{"formula": "single gas-phase pair of neutral Au and Bi atoms", "case": "energy: CM frame, scattering: classical, potential: repulsive part, state: lowest found", "xc": "scalar-relativistic CCSD(T)", "remark": "not checked against measurements", "cross section for momentum transfer at an energy of 100 eV [Å²]": 6.25, "cross section for momentum transfer at an energy of 300 eV [Å²]": 4.21}
{"formula": "a-InGaZnO (In:Ga:Zn = 3:1:1)", "case": "O atom (neighbours In at 2.05 Å (which has 6 O), In at 2.07 Å (5 O), In at 2.09 Å (6 O)), melt-quench model no. 2, without defects, 1 eV smearing, energy calibration from the experimental ZnO peak position", "xc": "r2SCAN with half a core hole", "remark": "not checked against measurements; a learned potential made the glass", "O K-edge σ_abs at peak 1 of 4 [Mb]": 1.04, "σ_peak (O K-edge, 2nd of 4 peaks) [Mb]": 0.72, "σ_abs at the 3rd of 4 O K-edge peaks [Mb]": 0.93, "absolute height of the 4th of 4 oxygen K-edge XAS peaks [Mb]": 0.50}
{"formula": "α-alumina", "case": "substitutional antimony on the aluminum site, charge +1, spin 1/2, about C3 symmetry, nucleus: O with 3 Al at 1.85 to 1.97 Å and 1 Sb at 2.04 Å, 2.04 Å from the atom with the most spin, mean of 3 alike", "xc": "r2SCAN on HSE06 geometries", "remark": "this charge is never the stable one; in a test radical the isotropic part was over 25% off the all-electron value", "¹⁷O isotropic hyperfine coupling constant [MHz]": -125, "anisotropic ¹⁷O hyperfine coupling constant b (A∥ = a + 2b) [MHz]": -27.3}
{"formula": "the fourth intermediate in the aqueous cleavage of the Ge-O bond of Ge(OH)2F-OGe(OH)3 (a cluster model of GeO2) by HF", "case": "3 further explicit waters, etchant at 1 mol/L, associative path; at this point: adduct", "xc": "B3LYP-D4/C-PCM", "Ge-O bond distance (bond to the leaving group) [Å]": 1.840}
{"formula": "m-hafnium oxide", "case": "iron interstitial defect, each chemical potential set to the energy per atom of the pure element", "xc": "hybrid DFT (HSE06)", "remark": "a lower state may be missing; a hybrid suits this metal reservoir poorly; not checked against measurements", "formation energy at the VBM for charge state 0 [eV]": 4.22, "formation energy at the VBM for charge state -1 [eV]": 9.31, "formation energy at the VBM for charge state -2 [eV]": 14.99}
{"formula": "α-cristobalite SiO₂(101) with 4.9 × 10¹⁴ F atoms per cm²", "case": "ligand transfer F* + GeCl4 → Cl* + GeFCl3, which hands Cl to a top Si atom (originally bonded to 3 O and 1 F), periodic surface cell, 1.63 nm² in area", "xc": "transition-state theory on ωB97M-V//r2SCAN+rVV10 with a CCSD(T) cluster correction", "remark": "r2SCAN+rVV10 missed its lab check on barriers", "log10(rate/s⁻¹) per free site, from the gas at 1 Torr and 150 °C": -23.5, "log10(rate/s⁻¹) per free site, from the gas at 1 Torr and 250 °C": -18.8, "log10(rate/s⁻¹) per free site, from the gas at 1 Torr and 350 °C": -15.7, "lg(k/s⁻¹) at 150 °C, reactant already adsorbed": -16.3, "lg(k/s⁻¹) at 250 °C, reactant already adsorbed": -11.0, "lg(k/s⁻¹) at 350 °C, reactant already adsorbed": -7.3}
{"formula": "ZB Al₀.₇₅Sc₀.₂₅N:Be (Be on 12.5% of cation sites, compensating V_N on 4.17% of N sites)", "case": "no applied stress, one SQS realization with cell contents Al₃₀Sc₁₂Be₆N₄₆", "xc": "r2SCAN+rVV10", "cell volume normalised by the number of cation sites [Å³]": 22.20}
{"formula": "one adsorbed Ru atom on an Cu(100) substrate", "case": "unreacted on the surface", "xc": "DFT-PBEsol", "remark": "the same calculation in r2SCAN+rVV10 missed its lab check", "adatom adsorption energy vs. free atom, sign chosen so that positive means bound [eV]": 4.52}
{"formula": "H-covered Si(001)-2×1", "case": "band of the wag of BH2 bonded to Ge and Si (one mode per cell) at the reacting site after the step BH3(g) + H* → BH2* + H2(g) (at a surface Ge atom next to Si), 2.4 nm² cell", "xc": "DFT-PBEsol", "remark": "not checked against measurements; the product may have lower forms; rough, from few k-points", "absolute IR intensity A per cell (E ∥ surface, both directions summed) [km/mol]": 74}
{"formula": "gas-phase reaction Hf(MeCp)Cl3 → Hf(MeCp)Cl2 + Cl", "xc": "a collision-limit estimate on CCSD(T)//PBE0-D3(BJ)", "remark": "not checked against measurements", "upper-limit estimate of log10(k∞ / s⁻¹) at T = 200 °C": -36.4, "upper-limit estimate of log10(k∞ / s⁻¹) at T = 300 °C": -27.1, "upper-limit estimate of log10(k∞ / s⁻¹) at T = 400 °C": -20.6}
{"formula": "amorphous In₂O₃", "case": "O atom (bonded to 4 In; 3.66 Å from the defect) at an O vacancy holding two H (charge 0; as two H on metals; the missing O was bonded to 4 In; nearest metals In at 2.1 Å, In at 2.4 Å, In at 2.7 Å, In at 2.8 Å and In at 3.5 Å)", "xc": "LAK on r2SCAN geometries", "remark": "such values missed their lab check; a learned potential made the glass; includes a lasting rearrangement of the glass", "¹⁷O quadrupolar coupling constant C_Q [MHz]": -3.06}
{"formula": "Cu₂O(100) with a bridging OH density of 5.6 nm⁻², as a model of the native oxide on Cu", "case": "reaction O-H* + MoCl5 → O-MoCl4* + HCl at a full inhibitor layer of butylphosphonic acid (bound by BuPO3H2 + OH* → PC4H10O3* + H2O; 5.6 per nm²), less one molecule per cell,, 1.43 nm² of surface per supercell", "xc": "rev-vdW-DF2//r2SCAN+rVV10", "remark": "not checked against measurements; a higher saddle may lie on the way; a surface atom is drawn up, over an unknown barrier; an unconfirmed saddle; the reference layer relaxed to a lower form", "ΔETS (vs. separated reactants) [eV]": 0.35, "increase in TS energy caused by the inhibitor, relative to the uninhibited surface, each at its best site [eV]": 1.84}
{"formula": "4H-SiC", "sg": "P63mc", "case": "C on Si's site next to a vacancy of Si, 4H polytype, charge -2, spin 1, on the hexagonal site of Si and the quasi-cubic site of Si, about C1 symmetry, nucleus: Si with 4 C at 1.87 to 1.91 Å, 1.89 Å from the atom with the most spin, mean of 2 alike", "xc": "hybrid DFT (HSE06)", "remark": "the isotropic part lacks core polarization", "smallest-magnitude principal value of the ²⁹Si hyperfine tensor [MHz]": 17.8, "²⁹Si A-tensor principal component of second-largest magnitude [MHz]": 18.1, "silicon-29 hyperfine interaction along the principal axis of strongest coupling [MHz]": 19.4}
{"formula": "gas-phase EI fragmentation pathway GaClBr₂ + e⁻ → GaClBr + Br⁺ + 2e⁻", "xc": "ωB97M-V//ωB97X-D3(BJ)", "remark": "not checked against measurements", "thermochemical threshold at 0 K [eV]": 15.14}
{"formula": "the aqueous cleavage of the Si-C bond of SiF3-CH3 (a cluster model of a low-k organosilicate) by HF", "case": "2 further explicit waters, etchant at 1 mol/L, associative path", "xc": "ωB97M-V/SMD//B3LYP-D4", "remark": "this method missed its lab check", "in vacuo electronic energy contribution to the free energy of activation at 25 °C [kJ/mol]": 96.4, "continuum solvation contribution to ΔG‡ at 25 °C [kJ/mol]": -4.9, "zero-point energy contribution to the Gibbs free energy of activation at 25 °C [kJ/mol]": 0.6, "ΔH‡_thermal (25 °C, excl. ZPE) [kJ/mol]": -1.6, "activation entropy term −TΔS‡ at 25 °C [kJ/mol]": 52.2}
{"formula": "reaction Ta(N(CH3)2)* + H* → Ta* + HN(CH3)2* on N-terminated ε-TaN(10-11)", "xc": "r2SCAN+rVV10//rev-vdW-DF2", "remark": "this method puts whole depositions too far uphill", "reaction energy E_rxn, non-interacting separate adsorbates [eV]": 1.39}
{"formula": "amorphous HfF₄", "case": "reaction Hf* + 4 F* + 4 HBr(g) → Hf vacancy + HfBr4(g) + 4 HF(g) at a top Hf atom (originally bonded to 6 F), periodic surface cell, 1.39 nm² in area", "xc": "r2SCAN+rVV10", "remark": "this method missed its lab check on which materials etch; one site of one small amorphous model", "overall reaction energy per removed atom [eV]": 3.75}
{"formula": "an O vacancy near the interface of Al2O3 on GaN(0001)", "case": "4.8 Å into the amorphous Al2O3 from interface 1, the Ga face, (0001), of GaN against Al2O3, total charge +1, reaction: H in the O vacancy → the vacancy + H on a nearby anion", "xc": "HSE06 + transition-state theory with a kT/h prefactor", "remark": "one path at one site in one model; not checked against measurements", "lg(kf/s⁻¹), ZPE-corrected, at 125 °C": -11.8, "lg(kf/s⁻¹), ZPE-corrected, at 400 °C": -1.5, "log10 of the backward rate constant in s⁻¹, including ZPE correction, at 125 °C": -1.3, "log10 of the backward rate constant in s⁻¹, including ZPE correction, at 400 °C": 4.8}
{"formula": "niobium", "sg": "Im-3m, no. 229", "case": "cobalt diffusing by the vacancy mechanism, on the Nb sublattice, in a pair with one Nb vacancy", "xc": "RPBE on r2SCAN geometries", "remark": "the same calculation in r2SCAN missed its lab check on differences between solutes", "activation energy for diffusion including vacancy formation, thermal equilibrium vacancies [eV]": 3.71, "Q at fixed vacancy concentration [eV]": 1.09}
{"formula": "an isolated pair of neutral Se and Tl atoms", "case": "lowest electronic state found, positive if the Tl end is positive", "xc": "scalar-relativistic r2SCAN", "dipole moment μ at an interatomic distance of 0.35 Å [D]": -3.90, "dipole moment μ at an interatomic distance of 0.4 Å [D]": -3.53, "dipole moment μ at an interatomic distance of 0.45 Å [D]": -0.27, "dipole moment μ at an interatomic distance of 0.5 Å [D]": 3.54, "dipole moment μ at an interatomic distance of 0.6 Å [D]": 1.74, "dipole moment μ at an interatomic distance of 0.7 Å [D]": 0.02}
{"formula": "a-InGaZnO₄ (cooling rate 270 K/ps)", "case": "O atom (bonded to 1 In, 1 Ga and 1 Zn; 2.69 Å from the defect) at an O vacancy holding one H (charge -1; as H on metal; the missing O was bonded to 1 In, 1 Ga and 2 Zn; nearest metals Ga at 1.9 Å, Zn at 2.1 Å, In at 2.3 Å, Ga at 2.4 Å and Zn at 2.5 Å)", "xc": "LAK on r2SCAN geometries", "remark": "such values missed their lab check; a learned potential made the glass; metals trap two of the electrons, and in HSE06 such forms are almost never as stable as charge +1", "¹⁷O quadrupolar coupling constant C_Q [MHz]": 4.82}
{"formula": "amorphous Si₃N₄ with 4.3×10¹⁴ cm⁻² NH₂ and 4.3×10¹⁴ cm⁻² NH", "case": "reaction Mo(CO)6 → MoC6O6(NH2)* (in which the surface's Si-N bond parts, with what it took from the surface in brackets) at a full inhibitor layer of 1,2,4-triazole (bound by triazole + NH2* → C2H2N3* + NH3; 3.4 per nm²), surface cell area 1.16 nm², p = 10 Pa", "xc": "transition-state theory on ωB97M-V//r2SCAN+rVV10", "remark": "not checked against measurements; its edge-sharing tetrahedra may be unusually reactive; one patch of a glass that a learned potential made; the slab has a lower form; with estimated vibrations", "log10 of the first-order rate constant for reaction of the adsorbed species, in s⁻¹, at 250 °C": -8.5}
{"formula": "beta-PbLi", "sg": "Pm-3m, no. 221", "case": "structure optimized with r2SCAN", "xc": "DFT (r2SCAN)", "remark": "the lattice has imaginary phonons at 295 K in one or more functionals", "G/A (ballistic) across (001) [×10¹⁵ S/m²]": 0.786, "G/A (ballistic) across (110) [×10¹⁵ S/m²]": 0.905, "G/A (ballistic) across (111) [×10¹⁵ S/m²]": 0.992}
{"formula": "a-InGaZnO (In:Ga:Zn = 10:1:1)", "case": "In atom (bonded to 5 O at 2.07 to 2.29 Å), no defects, quench #3", "xc": "LAK on r2SCAN geometries", "remark": "such values missed their lab check, which had only other elements; a learned potential made the glass", "¹¹⁵In NMR quadrupolar coupling parameter C_Q [MHz]": 123}
{"formula": "a-InGaZnO (In:Ga:Zn = 2:1:1)", "case": "Zn atom (bonded to 4 O at 1.88 to 2.01 Å), no defects, quench #4", "xc": "DFT (r2SCAN)", "remark": "such values missed their lab check; a learned potential made the glass", "zinc-67 quadrupolar coupling C_Q [MHz]": -24.2, "electric field gradient asymmetry parameter": 0.54}
{"formula": "aqueous reaction H2SO4 + Al(OH)2(NHAl(OH)2(H2O))(H2O) → S(O)2(OH)(OAl(OH)2(H2O)) + Al(OH)2(NH2)(H2O)", "case": "in pure water, 1 M undissociated molecules, continuum solvation only", "xc": "DLPNO-CCSD(T)/CBS//B3LYP-D4 plus ωB97M-V/SMD solvation", "remark": "checked against only a few measurements", "ΔrG(25 °C) [kJ/mol]": -93.6}
{"formula": "junction of two fcc Ir(001) electrodes with 15.2 O atoms per nm² between them", "case": "bottom layer named first, in-plane close-packed directions parallel", "xc": "DFT (r2SCAN)", "remark": "an idealized interface; a lower structure may exist", "average net charge of the interlayer's oxygen atoms from Bader partitioning [e]": -0.89, "d_min(O-Ir) [Å]": 1.94}
{"formula": "elementary step CH₃NC(CH₃)NCH* + * → CH₃NC(CH₃)NC* + H* on Ni(111)", "xc": "r2SCAN+rVV10//rev-vdW-DF2", "remark": "not checked against measurements", "reaction energy E_rxn, non-interacting separate adsorbates [eV]": -0.22}
{"formula": "Ga-doped rocksalt AlN with 66.7% of the cation sites substituted", "case": "no applied stress, one SQS realization with cell contents Ga₃₂Al₁₆N₄₈", "xc": "DFT (r2SCAN)", "remark": "the same calculation in r2SCAN+rVV10 missed its lab check", "E − Ewz [meV per formula unit]": 785.4}
{"formula": "H solute at the Σ9(114)[1-10] STGB in bcc W", "case": "areal solute density 1/0.85 nm⁻²", "xc": "RPBE", "remark": "only its sign in r2SCAN was checked against measurements", "Rice-Wang change in work of separation per solute atom, solute at its most stable site on either fracture surface (negative if embrittling) [eV]": -0.87}
{"formula": "nickel zinc germanide (Ni₂Zn₃Ge)", "sg": "Fd-3m, no. 227", "case": "structure optimized with r2SCAN", "xc": "LAK + Boltzmann transport with a constant mean free path", "remark": "the same calculation in r2SCAN missed its lab check", "ordinary low-field Hall coefficient RH at 295 K (negative for electrons) [×10⁻¹⁰ m³/C]": 2.32}
{"formula": "dissociation of an isolated ReO₂Br molecule into ReOBr and O⁻ upon capture of a free electron", "xc": "r2SCAN-D4//ωB97X-D3(BJ)", "remark": "not checked against measurements", "thermochemical threshold at 0 K [eV]": 5.54}